GdCl3(0001) slab (#176), 6.1 Å film by DFT-PBE → surface energy 0.35 J/m2
ordered Hf0.5Ti0.5N(010) slab (#59), 8.8 Å film by DFT-PBE (remark: doubtful: it includes the strain energy of another functional's geometry) → surface energy 1.30 J/m2
InAu3(100) slab (#59), 4.7 Å film by revPBE+D3 (remark: doubtful: it includes the strain energy of another functional's geometry) → surface energy 1.47 J/m2
MoSi2C3(010) slab (#44), 4.8 Å film by DFT-r2SCAN (remark: doubtful: it includes the strain energy of another functional's geometry) → surface energy 1.74 J/m2
cubic SnTe(110) slab, 9.0 Å film by DFT-PBE → surface energy 0.19 J/m2
B1 GaN(001) slab, 12.7 Å film by DFT-PBEsol → surface energy 1.06 J/m2
hcp Ni(10-10) slab (#194), 4.2 Å film by DFT-PBEsol → surface energy 2.36 J/m2 [observed: Ni (Fm-3m): mean surface energy 2.28 J/m² (crystal-vapor)]
PdSr2O3(001) slab (#71), 12.7 Å film by DFT-r2SCAN → surface energy 0.73 J/m2
Al3N2As(100) slab (#44), 6.6 Å film by MACE-MPA-0 (machine-learned potential) → surface energy 1.04 J/m2
Sn5Li2(100) slab (#127), 15.2 Å film by RPBE+D3 (remark: doubtful: it includes the strain energy of another functional's geometry) → surface energy 0.59 J/m2
Pb3SSeTe(11-20) slab (#156), 8.9 Å film by DFT-r2SCAN (remark: doubtful: it includes the strain energy of another functional's geometry) → surface energy 0.29 J/m2
Al2Ru(100) slab (#139), 15.6 Å film by DFT-PBEsol → surface energy 2.71 J/m2
MgSiO3(001) slab (#12), 16.7 Å film by MACE-MPA-0 (machine-learned potential) → surface energy 1.38 J/m2
Al3Ni2Pt(100) slab (#65), 8.3 Å film by SevenNet-0 (machine-learned potential) → surface energy 1.02 J/m2
Ga3AlP3As (R3m), (11-20) surface, 9.7 Å film by DFT-PBEsol → surface energy 0.84 J/m2
AgMg(11-20) slab (#166), 6.0 Å film by EAM (force field) → surface energy 0.70 J/m2
ZnCd2Te3(010) slab (#44), 13.5 Å film by RPBE → surface energy 0.17 J/m2
Pt2Al3 (P-3m1), (10-10) surface, 3.7 Å film by DFT-PBE → surface energy 1.85 J/m2
ZrTiSi4 (F222), (110) surface, 4.3 Å film by DFT-r2SCAN (remark: doubtful: it includes the strain energy of another functional's geometry) → surface energy 1.79 J/m2
stishovite (SiO2) (#136), (001) face, 5.4 Å film by CHGNet 0.3.0 (machine-learned potential) → surface energy 0.32 J/m2 [observed: SiO2 (phase not stated): mean surface energy 0.287 J/m²]
AlGaTeO6(100) slab (#113), 6.9 Å film by DFT-PBE → surface energy 1.10 J/m2
HfTi2CN2(010) slab (#44), 8.7 Å film by DFT-PBE (remark: doubtful: it includes the strain energy of another functional's geometry) → surface energy 1.43 J/m2
SnOsS(100) slab (#31), 6.1 Å film by DFT-PBE (remark: doubtful: it includes the strain energy of another functional's geometry) → surface energy 1.26 J/m2
ordered AlP0.4As0.6(100) slab (#119), 7.9 Å film by SCAN (remark: doubtful: it includes the strain energy of another functional's geometry) → surface energy 0.93 J/m2